DFT results

Formula, Symmetry, Method, Result
PuHCl3, P-1, r²SCAN+rVV10, electron density of states mass 9.0 m_e; effective density of conduction states at 300 K 6.8e+20 per cm³; distance to the next conduction band of its spin 0.01 eV; distance to the conduction bottom of the other spin 1.63 eV; hole mass 50 m_e; hole density of states mass 9.0 m_e
Fe2AlSi, P4/mmm, r²SCAN, interband ε2 (3 eV) 13; interband ε2 (5 eV) 6.1
Tl5AsBr8, F-43m, HSE06, calculated band gap 2.56 eV
Y3Ga5SnO14, P321, r²SCAN, shear modulus 35.3 GPa; Young's modulus 98.0 GPa; Poisson ratio 0.39; density 5.63 g/cm³; hydrostatic bulk modulus 145 GPa; universal anisotropy index 1.5
ZrMn10Si2, P2_1, r²SCAN, field gradient Vzz (Zr) 2.88 ×10²¹ V/m²; field gradient's asymmetry (Zr) 0.45; quadrupole coupling size (Zr) 12.2 MHz; highest NQR line (Zr) 3.54 MHz
Nb3Cu4Si4, Immm, r²SCAN, "electrons per atom (filled shells, Nb 4d) 4.6; band centre from the Fermi level (filled shells, Nb 4d) -2.69 eV; electrons per atom (filled shells, Cu 3d) 9.7; band centre from the Fermi level (filled shells, Cu 3d) -4.39 eV; electrons per atom (filled shells, Si 3p) 3.1; band centre from the Fermi level (filled shells, Si 3p) -4.35 eV"
Hf2IrAl8, P4/mmm, r²SCAN, states at Fermi level with spin-orbit coupling 0.33 per eV per atom; cohesive energy with spin-orbit coupling 4.83 eV/atom
Ra3RhO6, C2/m, r²SCAN, electron effective mass 2.20 electron masses
Zr3Bi, I-4, r²SCAN, shear modulus 44.0 GPa; Young's modulus 115 GPa; Poisson ratio 0.31; density 8.30 g/cm³; hydrostatic bulk modulus 101 GPa; universal anisotropy index 0.14
Ba2FeSbSe5, Pnma, r²SCAN+rVV10, nearest neighbours (Fe–Se) 2.33 Å; nearest neighbours (Sb–Se) 2.58 Å; nearest neighbours (Ba–Se) 3.36 Å
Ca6ZnIn, I4/mmm, r²SCAN, elastic constant (C11) 44.9 GPa; elastic constant (C12) 10.8 GPa; elastic constant (C13) 18.2 GPa; elastic constant (C33) 32.9 GPa; elastic constant (C44) 21.4 GPa; elastic constant (C66) 19.8 GPa
Ga4V2O9, P-3c1, HSE06, calculated least direct gap 2.50 eV
MnInZrS3, Cmcm, r²SCAN, magnetic moment 0.00 μB per atom
Ba2GdBiO6, C2/m, r²SCAN, energy above hull 0.0 meV/atom; cohesive energy 5.37 eV/atom; density 7.57 g/cm³; formation energy with spin-orbit coupling -2.585 eV/atom
Sr2AgIn4Ga3, P-4m2, r²SCAN, mean Bader charge (Sr) 1.40 e; mean Bader charge (Ag) -0.54 e; mean Bader charge (In) -0.20 e; mean Bader charge (Ga) -0.49 e
Cu5ZnAl4, P4/mmm, r²SCAN, states at the Fermi level 0.23 per eV per atom
Na3WO3N, Pmn21, r²SCAN, cohesive energy with spin-orbit coupling 4.80 eV/atom
Zr3GeO8, I-42m, r²SCAN, elastic constant (C11) 394 GPa; elastic constant (C12) 195 GPa; elastic constant (C13) 118 GPa; elastic constant (C33) 340 GPa; elastic constant (C44) 28.3 GPa; elastic constant (C66) 99.3 GPa
NbNi14Zn, P4/mmm, r²SCAN, site moments (Nb) -0.14 μB
Ce3MnBi5, P6_3/mcm, r²SCAN+rVV10, resistivity times mean free path along worst axis 44.6 ×10⁻¹⁶ Ω m²; spin polarisation of current -52 %
PdNb2O6, C2/c, r²SCAN, elastic constant (C44) 62.4 GPa; elastic constant (C55) 72.8 GPa; elastic constant (C66) 13.7 GPa; elastic constant (C15) 10.9 GPa; elastic constant (C25) -4.5 GPa; elastic constant (C35) 17.6 GPa
Sr3Rh7B2, R-3m, r²SCAN, interband ε2 (0.5 eV) 96; interband ε2 (0.75 eV) 64; interband ε2 (1 eV) 43; interband ε2 (1.25 eV) 32; interband ε2 (1.5 eV) 23; interband ε2 (2 eV) 14
LaRh2In2, P4/nmm, r²SCAN, wavelength (dip in reflectance) 720 nm; reflectance (dip in reflectance) 53 %
La2US5, Pnma, r²SCAN, shear modulus 38.0 GPa; Young's modulus 96.9 GPa; Poisson ratio 0.28; density 5.94 g/cm³; hydrostatic bulk modulus 70.9 GPa; universal anisotropy index 0.14
Zr3CTe3, P2_1/m, r²SCAN, mean Bader basin volume (Zr) 14.5 Å³; mean Bader basin volume (C) 16.9 Å³; mean Bader basin volume (Te) 34.6 Å³
Ca2PtIrO6, C2/m, r²SCAN, distance to the next valence band of its spin 0.39 eV
Ca2MgSnCl8, P2/m, r²SCAN+rVV10 shifted to the HSE06 gap, refractive index at 589 nm (at 38° from a) 1.84; refractive index at 589 nm (at 38° from c) 1.87; refractive index at 589 nm (along b) 1.90
La2PdPt3Al2, P3m1, r²SCAN, plasma frequency 4.40 eV; rms Fermi velocity 5.71 ×10⁵ m/s; resistivity times mean free path 15.8 ×10⁻¹⁶ Ω m²; lowest plasma frequency 3.73 eV; highest plasma frequency 4.69 eV; resistivity times mean free path along best axis 14.2 ×10⁻¹⁶ Ω m²
Cs6PbBr8, R-3, r²SCAN+rVV10, nearest neighbours (Pb–Br) 3.04 Å; nearest neighbours (Cs–Br) 3.59 Å
InZr4Se8, R-3m, r²SCAN+rVV10, shear modulus 23.1 GPa; Young's modulus 51.6 GPa; Poisson ratio 0.12; density 5.15 g/cm³; hydrostatic bulk modulus 16.1 GPa; universal anisotropy index 3.0
LaPdAu, P-62m, r²SCAN, resistivity times mean free path along worst axis 26.8 ×10⁻¹⁶ Ω m²
MgPd4Pt4, I4/mmm, r²SCAN, plasma frequency 5.54 eV; rms Fermi velocity 4.11 ×10⁵ m/s; resistivity times mean free path 7.89 ×10⁻¹⁶ Ω m²; lowest plasma frequency 5.31 eV; highest plasma frequency 5.97 eV; resistivity times mean free path along best axis 7.02 ×10⁻¹⁶ Ω m²